Computed values

* Ru(PF3)* → Ru* + PF3* on the Al/Ru-terminated (110) surface of RuAl: rev-vdW-DF2 ruthenium-phosphorus distance in the activated complex (bond being broken) 3.11 angstrom, transition-state imaginary-mode wavenumber with immobile slab atoms, sign dropped 9 cm-1, net Bader charge on the adsorbate in the activated complex -0.71 e, ZPE(TS) − ZPE(reactant state) -0.01 eV